Simulation summary

| Compound | System | Theory | Remark | Result |
|---|---|---|---|---|
| amorphous SiO2 with 4.1 × 10¹⁴ OH groups/cm² | reaction O-H* + O-InEt2* → (O)2InEt* + C2H6 (later ligand exchange; following O-H* + InEt3 → O-InEt2* + C2H6; the grafted In is bonded to one O and one OH of the surface), slab area 1.45 nm² per cell | rev-vdW-DF2//r2SCAN+rVV10 | r2SCAN+rVV10 missed its lab check on barriers; one patch of a glass that a learned potential made | reaction barrier 1.31 eV; E(TS) − E(adsorbed products) 1.43 eV |
| (110)-oriented silicon in which every top surface atom carries one H atom | etch step (*Si)(*SiH)SiI2 → the surface without it + SiI2(g) (SiI2 leaving; once the site has reacted with 1 HI), supercell cross-section 1.25 nm² | r2SCAN+rVV10 | this method missed its lab check on barriers | E_act 1.23 eV; E(TS) − E(adsorbed products) 0.88 eV |
| otherwise clean 2×1-reconstructed Ge(001) under an in-plane strain of −3.0% | reaction PH2* → PH* + H* (decomposition of an adsorbed fragment; the group's H moves to a surface Ge atom that is two bonds from its site, and its P atom bonds to a surface Ge atom that is two bonds from its site) at the two atoms of one dimer (Ge-PH2 and Ge-H), periodic surface cell, 2.41 nm² | r2SCAN+rVV10 | this method missed its lab check on barriers; may be too high, as neighbouring dimers tilt alike at a saddle | ΔE‡ 1.33 eV; activation energy for the back reaction 0.93 eV |
| hydroxylated α-Al2O3(0001), with 15.3 bridging OH per nm² | reaction O-H* + SbCl3 → O-SbCl2* + HCl (first ligand exchange), 1.37 nm² cell | rev-vdW-DF2//r2SCAN+rVV10 | r2SCAN+rVV10 missed its lab check on barriers; a higher saddle may lie on the way | activation energy from the adsorbed state 0.83 eV; transition-state energy relative to the separated reactants -0.09 eV; reverse activation energy from an intermediate 0.67 eV |